## Zn5In4N6 (zinc indium nitride) (R-3m, No. 166)
r2SCAN meta-GGA results
atomic volume: 16 Å^3/atom

## Ba2AlB4O9Cl (P42nm, No. 102)
r2SCAN meta-GGA results
atomic volume: 15 Å^3/atom